Fe₂CoB₂ (P4/mbm); r²SCAN; density: 7.39 g/cm³; energy above competing phases: 25 meV/atom; cohesive energy: 5.51 eV/atom; states at Fermi level: 0.51 per eV per atom
Ni₂Mo₃Se₄ (P1̄); r²SCAN; formation energy: -0.4 eV/atom
Y₆In₂N (Fm3̄m), neutral N vacancy; r²SCAN; change of the net moment by a vacancy: 6.62 μB
LiAlGeS₄ (I4̄); HSE06; computed band gap: 3.8 eV
ScPtAl (Pnma); r²SCAN; magnetic moment: 0.0 μB/atom
CuHg₂BSe₄ (I4̄), start: HSE06; GW (G₀W₀@HSE06); computed band gap: 0.7 eV
VNi₆Ge (P4/mmm); r²SCAN; volume: 11 Å³/atom
zinc aluminum selenide (ZnAl₂Se₄) (Fd3̄m); G₀W₀@r2SCAN (with r2SCAN's spin-orbit coupling added); computed least direct gap by G0W0 with spin-orbit coupling: 2.87 eV; computed excess of the least direct gap over the band gap by G0W0 with spin-orbit coupling: 0.00 eV